DFT results

1. trigonal Pt3Bi4Te2(10-10) surface (P31m), 18.3 Å film: DFT-r2SCAN surface energy per unit area 0.64 J m⁻²
2. trigonal Nb4Mo3Ru2(0001) surface (P-3m1), 8.2 Å film: MS-PBEl (remark: doubtful: it includes the strain energy of another functional's geometry) surface energy per unit area 3.48 J m⁻²